In experiments on Ca3P2 (tetragonal), the density is 2.51 g/cm³ (288 K). We ran r2SCAN on Ca3P2 (tricalcium diphosphide) in Pnma, No. 62 and found that its density is 2.39 g/cm³, its energy above competing phases is 28 meV/atom and its cohesive energy is 3.91 eV/atom. When Li5Sr in P6/mmm is calculated with r2SCAN, the density is 1.23 g/cm³, the energy above competing phases is 11 meV/atom, the cohesive energy is 1.61 eV/atom and the states at Fermi level is 0.57 per eV per atom. When BaB2O3F2 in C2, No. 5 is calculated with r2SCAN, the density is 4.56 g/cm³ and the cohesive energy is 6.24 eV/atom. We ran r2SCAN on AlAuHf in P6_3mc, No. 186 and found that its density is 12.18 g/cm³, its energy above competing phases is -27 meV/atom, its cohesive energy is 5.10 eV/atom and its states at Fermi level is 0.22 per eV per atom.